First-principles data

formula, symmetry, system, theory, result
PdAu2In intermetallic, P4/mmm, "neutral point defect V_Pd, 32-atom cell", HSE06 hybrid DFT, electronic DOS in a window of about ±0.4 eV centered on the Fermi energy 0.318 states/eV per atom
YAu2Ga2 intermetallic, Cmme, "point defect Cd_Ga (4-fold site), 1 in 12", r2SCAN+D3(BJ)+SOC, electronic DOS in a window of about ±0.4 eV centered on the Fermi energy 0.411 states/eV per atom
iron cobalt silicide (FeCo3Si4), R3, -, DFT (PBEsol), electronic DOS in a window of about ±0.4 eV centered on the Fermi energy 0.613 states/eV per atom; DOS spin polarization near E_F -20.54 %; largest on-site spin moment 0.371 μB
Ba3MgAg2, P4/mmm, "Pt substituting for Ag, 1 in 8", HSEsol, electronic DOS in a window of about ±0.4 eV centered on the Fermi energy 0.755 states/eV per atom
B20 PtAl, P213, -, DFT (PBEsol), electronic DOS in a window of about ±0.4 eV centered on the Fermi energy 0.233 states/eV per atom
tungsten titanium tin sulfide (WTi2SnS8), C2/m, "neutral point defect W_i, 36-atom cell", DFT (PBEsol), electronic DOS in a window of about ±0.4 eV centered on the Fermi energy 0.348 states/eV per atom
Ti4CN3, Cmmm, -, mBEEF, electronic DOS in a window of about ±0.4 eV centered on the Fermi energy 0.356 states/eV per atom
Ca5Ge3H, I4/mcm, "neutral point defect V_H, 36-atom cell", HSE12s, electronic DOS in a window of about ±0.4 eV centered on the Fermi energy 0.417 states/eV per atom